Calculated properties

At the PBE level, Be4SiGe3As4P4 (space group Cm, monoclinic) shows a mean distance from Ge to its 4 nearest neighbours of 2.420 Å and a mean distance from Si to its 4 nearest neighbours of 2.349 Å.
According to PBE+D3, a sheet of monoclinic indium monoselenide (4 layers) has an ionization potential of 5.39 eV.
According to BLYP, the (10-10) surface of MoN (space group P63/mmc) (7.4 Å film) has a work function of 4.22 eV. Measurements on MoN (phase not stated) find a work function of 5.33 eV (capacitor top electrode material).
At the PBEsol level, the (11-20) surface of Cd2HgSeTe2 (space group P3m1) (4.5 Å film) shows a surface energy of 0.20 J/m2.
According to PBEsol, a (11-20) slab of A-type lanthana (7.8 Å film) has an electron affinity of 1.21 eV. In the lab, La2O3 (P-3m1) shows an electron affinity of 1.9 eV.
At the PBE level, a substitutional S impurity at the As site in a sheet of Zn2AsBr (1 in 9) shows a lattice constant a of 4.151 Å, a height between the outermost atoms of 3.729 Å, a mean distance from the doped site to its 4 nearest neighbours of 2.387 Å and a change in area per atom of -0.478 %.
According to LDA, a sheet of ScBiSb2Te6 has a calculated band gap of 0.80 eV.
At the PBE level, N substituting for O in NiCO3 (space group R-3c) (16.7% N) (remark: not the ground state) shows a net spin moment of the cell of 3 μB and a largest spin moment on one atom of 1.289 μB.